Simulation summary

Sc on Ga's site next to interstitial N in wurtzite GaN in P63mc (charge 0, spin 1/2, about C1 symmetry, nucleus: Ga with 4 N at 1.84 to 1.93 Å, 1.84 Å from the atom with the most spin) was studied in PBEsol on HSE06 geometries, where its C_Q(⁶⁹Ga) equals 10.0 MHz and its integrated spin magnetization in the atom's Voronoi volume equals 0.003 electrons.